DFT results

formula; symmetry; case; method; remark; Franck–Condon relaxation energy in charge state -4 after a vertical transition from charge state -3 [eV]; dimensionless Huang–Rhys coupling constant S for the defect relaxing in charge state -4 from its charge -3 geometry
monoclinic HfO2; P2_1/c; Au replacing Hf (Au_Hf), M_tot = 0 μ_B at q = -3, M_tot = 1 μ_B at q = -4; DD-r2SCAN; "it has rearranged away from the named sites; one charge is never the lowest (negative U); from an extrapolated curve; such values missed their lab check"; 1.38; 63